Computed values

At the r2SCAN+rVV10 level, monoclinic SnLi₂S₃ (C2/m, #12) shows an enthalpy of formation of -1.07 eV per atom.
According to r2SCAN+rVV10, monoclinic HfTb₃S₆ (P2₁/m, #11) has an enthalpy of formation of -2.25 eV per atom.
At the r2SCANh level, Be2VN3 (Cmc21) shows an enthalpy of formation of -1.10 eV per atom.
At the r²SCAN level, rock-salt LuSe (Fm3̄m, #225) shows an enthalpy of formation of -1.76 eV per atom.
According to HSE06, orthorhombic GeAs (Pbam, #55) has an enthalpy of formation of -0.06 eV per atom.
At the r²SCAN level, GaAlSiO4 (Pna21) shows an enthalpy of formation of -2.61 eV per atom.
At the LDA level, BaLaScZrO6 (P21/m) shows an enthalpy of formation of -3.74 eV per atom.
According to r2SCAN+rVV10, hexagonal Al₂Zr₃SiC₅ (P6₃mc, #186) has an enthalpy of formation of -0.55 eV per atom.
At the r²SCAN level, orthorhombic YSbS₃ (Pnma, #62) shows an enthalpy of formation of -1.30 eV per atom.
At the r2SCAN+rVV10 level, orthorhombic MoV₂O₈ (Cmm2, #35) (ISPIN = 1) shows an enthalpy of formation of -2.23 eV per atom.
At the r²SCAN level, Hf3NbB2BiS (P3m1) shows an enthalpy of formation of -0.86 eV per atom.
According to HSE06, Cs4TlPb2BiO6 (P21) has an enthalpy of formation of -1.16 eV per atom.
At the r2SCAN+rVV10 level, tetragonal Ga₂CdSiAs₄ (I4̄2m, #121) shows an enthalpy of formation of -0.30 eV per atom.
According to r²SCAN, τ-MnAl (P4/mmm) has an enthalpy of formation of -0.32 eV per atom. Experimentally, MnAl (phase not stated) has a formation enthalpy of -43.4 kJ/mol.
At the r²SCAN level, galena (PbS) (Fm3̄m, #225) shows an enthalpy of formation of -0.67 eV per atom. Experiment gives PbS (Fm-3m) a formation enthalpy of -0.518 eV/atom (298 K).
At the r²SCAN level, orthorhombic GeSeS (I2₁2₁2₁, #24) shows an enthalpy of formation of -0.35 eV per atom.